DFT results

rhombohedral zinc gold aluminum oxide (ZnAuAlO4) in No. 160 / PBE+D3 (remark: doubtful: it includes the strain energy of another functional's geometry) / formation energy -1.36 eV per atom
tetragonal Co2GdGeSi in No. 107 / MACE-MPA-0 (machine-learned potential) / formation energy -0.71 eV per atom
trigonal Ge3STe2 in No. 164 / WC / formation energy -0.17 eV per atom
Ag2Ga3Al3 in P-4m2 / WC (remark: doubtful: it includes the strain energy of another functional's geometry) / formation energy 0.03 eV per atom
cubic Ca2MgTeO6 in No. 225 / GGA-PBEsol / formation energy -2.30 eV per atom
orthorhombic platinum nickel silicide (PtNi3Si4) in No. 38 / r²SCAN (remark: doubtful: it includes the strain energy of another functional's geometry) / formation energy -0.44 eV per atom
cubic trivanadium silicide in No. 225 / GGA-PBEsol / formation energy -0.35 eV per atom; vs measured: V3Si (Pm-3n): formation enthalpy -150.62 kJ/mol (298 K)
SnGeSi2O8 in Cmmm / MACE-MPA-0 (machine-learned potential) / formation energy -2.20 eV per atom
monoclinic NiIr3Ge2Si2 in No. 6 / GGA-PBE (remark: doubtful: it includes the strain energy of another functional's geometry) / formation energy -0.48 eV per atom
cubic cesium lutetium silver iodide (Cs2LuAgI6) in No. 225 / PET-OMAD-S+D3(BJ) (machine-learned potential) / formation energy -1.43 eV per atom
trigonal MnHgSeTe in No. 156 / LDA / formation energy 0.08 eV per atom
monoclinic MnMgOS in No. 8 / r²SCAN (remark: doubtful: it includes the strain energy of another functional's geometry) / formation energy -1.74 eV per atom